DFT results

With LDA on r²SCAN+rVV10 geometries, we obtain for a free-standing (100) slab of polar orthorhombic (Pca21) ZrO2 with 6 cation layers (polar axis c, 1×2 cell, bare, doped with 1 Hf for Zr per 51 Å² cell, dopants in the second cation layer) (remark: the same calculation in r2SCAN+rVV10 missed its lab check; the doped film is only metastable; the doped film is only metastable with the dopants in the middle) a segregation energy from the film's middle (negative if favorable) of 0.018 eV per Hf.